crystal  system  functional  remark  thermodynamic threshold energy at 0 K [eV]
gas-phase dissociative electron attachment e⁻ + InMe(iPr) → InMe + iPr⁻  -  ωB97M-V//ωB97X-D3(BJ)  not checked against measurements  1.00
the gas-phase ion-pair formation e⁻ + AlMe2(NCO) → AlMe2⁺ + NCO⁻ + e⁻  -  B2GP-PLYP-D3(BJ)//ωB97X-D3(BJ)  not checked against measurements  8.07
electron-induced dipolar dissociation of gaseous CHBr2 into Br⁻ and CHBr⁺  -  B2GP-PLYP-D3(BJ)//ωB97X-D3(BJ)  not checked against measurements  8.64
electron-attachment-induced cleavage of vapor-phase GeOI into neutral GeI and the atomic oxygen anion  -  B2GP-PLYP-D3(BJ)//ωB97X-D3(BJ)  not checked against measurements  2.69
the gas-phase ion-pair formation e⁻ + InMe3(SMe2) → InMe2(SMe2)⁺ + CH3⁻ + e⁻  -  ωB97M-V//ωB97X-D3(BJ)  not checked against measurements  7.81
gas-phase dissociative electron attachment e⁻ + GaH2(NHMe) → GaH(NHMe)⁻ + H  -  B2GP-PLYP-D3(BJ)//ωB97X-D3(BJ)  not checked against measurements  2.25
the gas-phase ion-pair formation e⁻ + MoH5 → MoH4⁺ (rearranged) + H⁻ + e⁻  -  B2GP-PLYP-D3(BJ)//ωB97X-D3(BJ)  not checked against measurements  9.44
reaction SiCl(SH)(g) + e⁻ → SiCl⁺(g) + SH(g) + 2e⁻  -  ωB97M-V//ωB97X-D3(BJ)  not checked against measurements  10.83
the gas-phase dissociative ionization e⁻ + SiMe3(OH) → SiMe2(OH)⁺ + CH3 + 2 e⁻  -  PBE0-D3(BJ)//ωB97X-D3(BJ)  not checked against measurements  10.04
the gas-phase dissociative ionization e⁻ + AlH(OMe)2 → AlH(OMe)⁺ + OCH3 + 2 e⁻  -  CCSD(T)//ωB97X-D3(BJ)  not checked against measurements  11.80
gas-phase ion-pair formation e⁻ + AlF3(OMe2) → AlF3⁻ + Me2O⁺ + e⁻  -  B2GP-PLYP-D3(BJ)//ωB97X-D3(BJ)  not checked against measurements  10.44
gas-phase ion-pair formation e⁻ + acac → CH3CCHC(O)CH3⁺ + O⁻ + e⁻  parent molecule: the neutral radical of the acetylacetonato ligand  B2GP-PLYP-D3(BJ)//ωB97X-D3(BJ)  not checked against measurements  11.40